Calculated properties

| Compound | Symmetry | Case | Functional | Remark | Result |
|---|---|---|---|---|---|
| (11-20) LiCdO2 surface | R-3m, #166 | 4.8 Å film | vdW-DF-C09 | - | density of states within about 0.2 eV of the Fermi level 0.829 states/eV per atom |
| HfSn3Te4S4 | - | 2D sheet | DFT-LDA | doubtful: it includes the strain energy of another functional's geometry | energy of mixing from HfSn3S8 and HfSn3Te8 as such sheets 0.758 meV/atom |